Calculated properties

formula	symmetry	theory	volume [Å³ per atom]
MnNiAl2	P4/mmm, no. 123	r²SCAN	12.7
ordered RhIn0.5Ga0.5	P4/mmm, no. 123	r²SCAN	15.1
SrBi2PuO8	Cmmm, no. 65	r²SCAN	16.0
Sr3Hg2Sb4	C2/m, no. 12	r2SCAN+rVV10	30.9
Pd9Ga2Te	P4/mmm, no. 123	r²SCAN	15.3
Mg6ZnCrO8	P4/mmm, no. 123	r2SCAN+U	9.5
MgCu2Al	P63/mmc	r²SCAN	14.7
Na6PoO6	R-3, no. 148	r²SCAN	13.6
Sr3Ti2MoO9	C2/m	r2SCAN+U	12.3
Pt2InGe	Pbcm	r²SCAN	18.4
TbMgInCl6	P-31c	r2SCAN+rVV10	29.0
La3Sc	Pm-3m, no. 221	r²SCAN	33.8